{"formula": "B1 magnesia", "case": "pair made of a Na atom occupying a Mg lattice site and a Na atom occupying a Mg lattice site, charge -1, spin 1/2, about C2v symmetry, nucleus: Mg with 6 O at 2.09 to 2.11 Å, 3.43 Å from the atom with the most spin, mean of 2 alike", "xc": "PBEsol on HSE06 geometries", "remark": "HSE06, which gave the structure, may spread the hole too far; the isotropic part lacks core polarization", "²⁵Mg isotropic hyperfine coupling constant [MHz]": 0.70, "anisotropic ²⁵Mg hyperfine coupling constant b (A∥ = a + 2b) [MHz]": -0.07}